{"formula": "NiNbSi", "sg": "Pnma, orthorhombic", "xc": "HSE06", "remark": "doubtful: it includes the strain energy of another functional's geometry", "formation energy [eV per atom]": -0.80}
{"formula": "FeLaSi3", "sg": "I4mm, tetragonal", "xc": "HSE06", "remark": "doubtful: it includes the strain energy of another functional's geometry", "formation energy [eV per atom]": -0.32}
{"formula": "Zn2MoTi2Zr", "sg": "Cmmm, orthorhombic", "xc": "optB88-vdW", "remark": "doubtful: it includes the strain energy of another functional's geometry", "formation energy [eV per atom]": -0.18}
{"formula": "CoTi3Zr3Se2", "sg": "P-62m, hexagonal", "xc": "WC", "formation energy [eV per atom]": -0.81}
{"formula": "ordered Mg0.5Zn0.375Cd0.125S", "sg": "P1, triclinic", "xc": "SG4", "remark": "doubtful: it includes the strain energy of another functional's geometry", "formation energy [eV per atom]": -0.99}
{"formula": "Ta2BP", "sg": "P63/mmc, hexagonal", "xc": "vdW-DF2", "remark": "doubtful: it includes the strain energy of another functional's geometry", "formation energy [eV per atom]": -0.70}
{"formula": "Pt2NiSi4", "sg": "R-3m", "xc": "r²SCAN", "formation energy [eV per atom]": -0.47}
{"formula": "FrKI2", "sg": "R-3m", "xc": "mBEEF", "remark": "doubtful: it includes the strain energy of another functional's geometry", "formation energy [eV per atom]": -1.79}
{"formula": "Al8RhCoRu6", "sg": "Cmmm, orthorhombic", "xc": "r²SCAN", "formation energy [eV per atom]": -0.78}
{"formula": "V3S2", "sg": "I4/mmm, tetragonal", "case": "sheet, 1 layer", "xc": "HSE06+D3(BJ)", "remark": "doubtful: it includes the strain energy of another functional's geometry", "formation energy [eV per atom]": -0.74}
{"formula": "InPd2Th2", "sg": "P4/mbm, tetragonal", "xc": "BEEF-vdW", "remark": "doubtful: it includes the strain energy of another functional's geometry", "formation energy [eV per atom]": -0.77}
{"formula": "AlZnFe2", "sg": "I-4m2, tetragonal", "xc": "r²SCAN", "formation energy [eV per atom]": -0.09}
{"formula": "Ni2VTiGe4", "sg": "I4/mmm, tetragonal", "xc": "r²SCAN", "formation energy [eV per atom]": -0.17}
{"formula": "KNaZnO2", "sg": "C2/c", "xc": "SCAN+rVV10", "remark": "doubtful: it includes the strain energy of another functional's geometry", "formation energy [eV per atom]": -1.59}
{"formula": "Cu3NiSe4", "sg": "P-43m", "xc": "r²SCAN", "formation energy [eV per atom]": -0.18}
{"formula": "In2LaCsI6", "sg": "R3, rhombohedral", "xc": "optPBE-vdW", "remark": "doubtful: it includes the strain energy of another functional's geometry", "formation energy [eV per atom]": -1.43}
{"formula": "Li2AlGaSe4", "sg": "Pc", "xc": "PET-OMat-S (machine-learned potential)", "formation energy [eV per atom]": -1.01}
{"formula": "Zr2B", "sg": "C2/m, monoclinic", "xc": "optB88-vdW", "remark": "doubtful: it includes the strain energy of another functional's geometry", "formation energy [eV per atom]": -0.44}
{"formula": "ordered RuGe0.5Sn0.5", "sg": "P4/mmm, tetragonal", "xc": "PBEsol", "formation energy [eV per atom]": -0.18}
{"formula": "ordered Zn0.25Cd0.75GeN2", "sg": "P1, triclinic", "xc": "SevenNet-0 (machine-learned potential)", "formation energy [eV per atom]": -0.05}
{"formula": "SnPbMgSe3", "sg": "P3m1, trigonal", "xc": "LDA", "remark": "doubtful: it includes the strain energy of another functional's geometry", "formation energy [eV per atom]": -0.75}
{"formula": "Rh2Mg2Si", "sg": "P4/mbm, tetragonal", "xc": "LDA", "remark": "doubtful: it includes the strain energy of another functional's geometry", "formation energy [eV per atom]": -0.65}
{"formula": "IrLu6O12", "sg": "R-3, rhombohedral", "xc": "mBEEF", "remark": "doubtful: it includes the strain energy of another functional's geometry", "formation energy [eV per atom]": -3.19}
{"formula": "Ba4Ag8SnBiAs6", "sg": "I-42m", "xc": "r²SCAN", "formation energy [eV per atom]": -0.55}